Calculated properties

InAl2P3 (#156) / r2SCAN / volume 22 Å³ per atom
HfZrSe3Te (#156) / r2SCAN / density of states within about 0.2 eV of the Fermi level 0.134 states/eV per atom